Computed values

SiO2/4H-SiC (polar faces), C atom (bonded to 1 H at 1.09 Å, 1 C at 1.70 Å and 2 Si at 1.86 to 1.87 Å; 3.8 Å from the defect's centre; 0.1 Å into the amorphous SiO2 from the interface at the Si face (0001) of 4H-SiC) at an O vacancy (charge +2; 2.7 Å into the amorphous SiO2 from the interface at the Si face (0001) of 4H-SiC) in a stack by HSE06 ΔSCF (remark: atoms' shifts narrowly missed their lab check; one small model of the interface; includes this model's interface dipole; not converged with the cell's size) -> core-level C 1s binding-energy shift (relative to the mean line inside the 4H-SiC without the defect) 2.86 eV
monoclinic ZrO2 (No. 14), zirconium self-interstitial, total magnetic moment 1 μB for q = +1 and 0 μB for q = 0 by HISS (remark: the host also self-traps holes; such values missed their lab check) -> emission width at 0 K (hole capture at charge 0) 0.45 eV